Computed values

When GeSe (P63/mmc) (at 2 GPa) is calculated with DFT-LDA, the near-Fermi-level density of states (DOS, window half-width ≈ 0.2 eV) is 0.162 states/eV per atom and the mean magnitude of the group velocity on the Fermi surface is 6.622 10⁵ m/s. When RuLaC$_2$ (Cmcm, No. 63) is calculated with MACE-MPA-0 (machine-learned potential), the ΔH$_f$ is -0.26 eV/atom. We ran r²SCAN+D3(BJ) on C$_6$H$_8$N$_8$Se$_8$ (C2/m, No. 12) (external pressure of 3 GPa) and found that its theoretical density is 3.682 g/cm^3, its mean NN distance is 1.437 angstrom and its d$_{avg}$ (Se site to first-shell neighbours) is 2.096 angstrom. When V$_5$Ta$_4$ (I4/mmm, No. 139) is calculated with DFT-LDA (remark: doubtful: it includes the strain energy of another functional's geometry), the ΔH$_f$ is 0.06 eV/atom. We ran r²SCAN+D3(BJ) on NbSn2Te6 (C2/m) and found that its theoretical density is 6.554 g/cm^3, its mean NN distance is 2.848 angstrom, its lattice constant a is 14.57 angstrom, its b-axis lattice constant is 3.918 angstrom, its c-axis length is 9.928 angstrom and its lattice angle β of the conventional cell is 101.5 deg. When LuNiO3 (Pnma) is calculated with GGA-PBEsol, the calculated energy gap is 0.00 eV. When Co$_4$P$_6$N$_{12}$O (I$\bar{4}$3m, No. 217) is calculated with GGA-PBEsol (remark: not the ground state), the volume is 11.0 Å3/atom. When CrNb$_{10}$ (C2/m, No. 12) is calculated with r²SCAN, the volume is 17.4 Å3/atom.